First-principles data

formula & case & method & remark & result \\
\hline
bare TiN(100) & reaction MoO2Cl2 → MoO2Cl2* (between the inhibitors) at a full inhibitor layer of butylsilane (bound by SiH3(nBu) → SiC4H11* + ½ H2; 5.6 per nm²), 1.78 nm² cell, gas at 10 Pa & transition-state theory on r2SCAN+rVV10 & not checked against measurements; from a constrained structure, not a true saddle; the reference layer relaxed to a lower form; the top may be a constrained point on the way into the layer; with estimated vibrations & log10 of the net turnover frequency in s⁻¹ at 250 °C, neglecting competing reactions -27.6; log10 of the net turnover frequency in s⁻¹ at 400 °C, neglecting competing reactions -21.5; log10 of the net turnover frequency in s⁻¹ at 550 °C, neglecting competing reactions -17.6 \\
aminated monoclinic HfO2(001), with 3.8 bridging NH2 and 3.8 bridging OH per nm² & reaction O-H* + MoO2Cl2 → O-MoO2Cl* + HCl, 1.06 nm² cell, gas at 10 Pa & transition-state theory on r2SCAN+rVV10 & this method missed its lab check on sticking probabilities; a lower path may exist; the adsorbed product is no minimum; the products lie above the transition state; the saddle may be that of another motion; the slab has a lower form; with estimated vibrations & log10 of the net turnover frequency in s⁻¹ at 150 °C, neglecting competing reactions -1.2; log10 of the net turnover frequency in s⁻¹ at 250 °C, neglecting competing reactions 1.5; log10 of the net turnover frequency in s⁻¹ at 350 °C, neglecting competing reactions 3.3; log10 of the net turnover frequency in s⁻¹ at 450 °C, neglecting competing reactions 3.4 \\
methylated amorphous SiO2 (a model of SiOCH), with 2.8 Si-CH3 and 1.4 OH per nm², carrying the product of O-H* + Mo(PhEt)2 → O-Mo(PhEt)(PhEt·H)* & reaction Mo(PhEt)(PhEt·H)* + H2 → MoH(PhEt)(PhEt·H)* + H* (with that H on an atom that held the fragment), A = 1.45 nm², P = 10 Pa & transition-state theory on r2SCAN+rVV10 & not checked against measurements; a by-product's leaving isn't counted; a lower path may exist; a product has no bond to the surface, and might desorb; one patch of a glass that a learned potential made; other bonds change too; the precursor's own reaction is doubtful; the product can fall back, so it assumes a further step that takes 1 s; the slab may have a lower form; with estimated vibrations & log10 of the net turnover frequency in s⁻¹ at 150 °C, neglecting competing reactions -10.7; log10 of the net turnover frequency in s⁻¹ at 250 °C, neglecting competing reactions -10.8; log10 of the net turnover frequency in s⁻¹ at 350 °C, neglecting competing reactions -10.9; log10 of the net turnover frequency in s⁻¹ at 450 °C, neglecting competing reactions -11.1 \\